{"compound": "zinc-blende gallium antimonide", "space_group": "F-43m, cubic", "system": "Sb antisite on the Ga site (SbGa), charge +2, atom: Sb with 4 Sb at 2.85 Å, part of the defect", "method": "r2SCAN ΔSCF", "remark": "such values missed their lab check, which had only other elements; one k-point can split like atoms by about 0.3 eV; less sure, as charge may have moved towards the hole", "ΔEB(Sb 3d) relative to the perfect crystal [eV]": 1.58, "final-state contribution to the Sb 3d core-level shift relative to the perfect crystal [eV]": -0.14}
{"compound": "diamond-cubic Ge", "space_group": "Fd-3m", "system": "Sb on Ge's site next to interstitial F, at the measured lattice, charge 0, atom: Sb with 1 F at 2.31 Å and 4 Ge at 2.62 to 2.63 Å, part of the defect", "method": "HSE06 ΔSCF on r2SCAN geometries", "remark": "such values missed their lab check, which had only other elements; one k-point can split like atoms by about 0.3 eV", "Sb 3d core-level shift with respect to Sb_Ge in the +1 charge state [eV]": -0.29}